{"formula": "Cr2Ba3O8", "sg": "R-3m, #166", "case": "Mn_Cr defect, 1 in 4", "xc": "DFT-PBEsol", "cell length a [angstrom]": 5.677, "unit-cell edge length c [angstrom]": 21.22, "average of the 4 shortest interatomic distances from the doping site [angstrom]": 1.689, "per-atom volume change ΔV/V0 [%]": -0.193}
{"formula": "Ru2Ba3LiO9", "sg": "P-3m1, #164", "case": "v_O[0] defect (next to 2 Ru), 30-atom cell, from the pure elements", "xc": "DFT (LDA)", "remark": "doubtful: it includes the strain energy of another functional's geometry", "E_form [eV]": 3.65}
{"formula": "AlPd4Sc5", "sg": "P4/mmm, #123", "case": "(110)-oriented surface, 9.3 Å film", "xc": "MACE-MPA-0 (machine-learned potential)", "E_surf [J m-2]": 1.10}
{"formula": "Ga3Co2Ti3", "sg": "P-62m, #189", "xc": "PET-OMat-S (machine-learned potential)", "single-crystal elastic constant C44 [GPa]": 91.94, "isotropic Poisson ratio (VRH)": 0.265, "vL (polycrystal) [km/s]": 5.795, "aggregate shear-wave velocity VS [km/s]": 3.275, "ΘD (elastic) [K]": 444.8}
{"formula": "CoCrAs2", "sg": "Pmn21", "case": "(100) surface, 6.9 Å film", "xc": "r²SCAN+rVV10", "magnetic moment [μB/atom]": 0.93}
{"formula": "SrCu2Si2", "sg": "I4/mmm", "case": "(100) surface, 6.2 Å film", "xc": "SOGGA", "remark": "doubtful: it includes the strain energy of another functional's geometry", "E_surf [J m-2]": 1.33}
{"formula": "Hf2ZrTiAsS7", "sg": "P1", "case": "close pair", "xc": "HSE06+D3(BJ)", "calculated widest gap in the density of states around EF [eV]": 0.462, "calculated highest occupied to lowest unoccupied eigenvalue gap [eV]": 0.462}
{"formula": "AlGa7N6P2", "sg": "P3m1, #156", "xc": "DFT-PBEsol", "DOS within ~0.4 eV of EF [states/eV per atom]": 0.072}